DFT results

a-SiO2 with an OH site density of 4.1 sites/nm², reaction O-H* + MoCl5 → O-MoCl4* + HCl, 1.45 nm² slab cell, gas phase at 10 Pa; transition-state theory on HSE06-D3(BJ)//r²SCAN+rVV10 (remark: not checked against measurements; one patch of a glass that a learned potential made; the slab has a lower form); E_a for desorption of the gaseous product (Arrhenius, 250 °C) 0.28 eV; common logarithm of k_des in s⁻¹ for the volatile product at 250 °C 11.8
amorphous Si3N4 with 4.3 NH2 and 4.3 NH per nm², reaction C5H9O2* + H2 → tBuCOOH + H* at a full inhibitor layer of pivalic acid (bound by tBuCOOH + NH2* → C5H9O2* + NH3; 3.4 per nm²), 1.16 nm² cell, gas at 10 Pa; transition-state theory on ωB97M-V//r²SCAN+rVV10 (remark: r2SCAN+rVV10 missed its lab check on layers' densities and losses; its edge-sharing tetrahedra may be unusually reactive; one patch of a glass that a learned potential made; the slab has a lower form); E_a for desorption of the gaseous product (Arrhenius, 250 °C) 0.94 eV; common logarithm of k_des in s⁻¹ for the volatile product at 250 °C 8.2